DFT results

Al2AsP (P-4m2) was studied in DFT (PBEsol), where its density equals 3.071 g cm⁻³, its average nearest-neighbour interatomic distance equals 2.399 Å, its mean As–neighbor distance (4 nearest neighbors) equals 2.440 Å and its mean P–neighbor distance (4 nearest neighbors) equals 2.385 Å.
Within DFT (PBE), SrCuP (P63/mmc) is found to have a density of states within about 0.4 eV of the Fermi energy of 0.129 states/eV per atom.
Ba2FeNbO6 (P4/mmm) was studied in DFT (PBEsol) (remark: not the ground state), where its formation energy equals -2.64 eV per atom.
The (010) surface of PbSn3O8 (Cmmm) (10.4 Å film) was studied in PBEsol0, where its calculated VBM–CBM gap equals 1.80 eV.
Within HSE06@PBE, wurtzite AlN(10-10) (slab thickness = 5.4 Å) is found to have an E_vac − E_VBM of 6.61 eV. Experiment gives AlN (P63mc) an ionisation energy of 9.5 eV (air-exposed epitaxial film, unchanged after sputter and anneal, synchrotron ARUPS).
AlB2-type B2Zr was studied in DFT-LDA, where its unit-cell edge length a equals 3.129 Å, its unit cell dimension c equals 3.480 Å, its density equals 6.351 g cm⁻³, its average nearest-neighbour interatomic distance equals 2.040 Å and its minimum nearest-neighbour distance equals 1.806 Å. When it is measured, a = 3.2, c = 3.5 Å (hexagonal) and the density is 6.17 g/cm³ (AlB2 type).
Within DFT (PBE), the (010) surface of marcasite FeTe2 (Pnnm) (6.2 Å film) (remark: doubtful) is found to have a density of states within about 0.2 eV of the Fermi energy of 0.793 states/eV per atom.
Within PBEsol+D3, GaInP2(11-20) (P3m1) (slab thickness = 8.0 Å) is found to have an E_vac − E_VBM of 5.41 eV.